First-principles data

Task: estimate the DFT (r2SCAN) result for orthorhombic InB4N3P2 in Imm2, No. 44.
Answer: formation energy 0.03 eV per atom

Q: What does hybrid DFT (HSE06) give for monoclinic MgHgO2 in C2/c, No. 15?
A: The formation energy is -1.47 eV per atom.

Q: What does DFT-PBEsol give for tetragonal Hf2VAu in P4/mmm, No. 123?
A: The formation energy is -0.24 eV per atom.

Task: estimate the MS2 result for monoclinic SrHfNbVO8 in Cm, No. 8 (remark: doubtful: it includes the strain energy of another functional's geometry).
Answer: formation energy -2.89 eV per atom

Q: What does OFR2 give for cubic Mg2AuAg in Fm-3m, No. 225 (I4/mmm before relaxation)?
A: The formation energy is -0.41 eV per atom.

Q: What does MACE-MPA-0 (machine-learned potential) give for orthorhombic Nb3CN2 in Amm2, No. 38?
A: The formation energy is -0.66 eV per atom.

Task: estimate the DFT-PBEsol result for monoclinic Na2In2TeSe3 in C2, No. 5.
Answer: formation energy -0.71 eV per atom

Task: estimate the LAK result for tetragonal Ag2Si in P4/nmm, No. 129.
Answer: formation energy 0.46 eV per atom

Task: estimate the hybrid DFT (HSE06) result for tetragonal Mg2TaIn in P4/mmm, No. 123.
Answer: formation energy 0.16 eV per atom

Q: What does DFT (LDA) give for AlVO4 in P2/c?
A: The formation energy is -2.91 eV per atom.

Q: What does DFT (r2SCAN) give for tetragonal CaMgCu in I4mm, No. 107?
A: The formation energy is -0.02 eV per atom.

Task: estimate the rVV10 result for Al2TeSe in P-6m2.
Answer: formation energy -0.52 eV per atom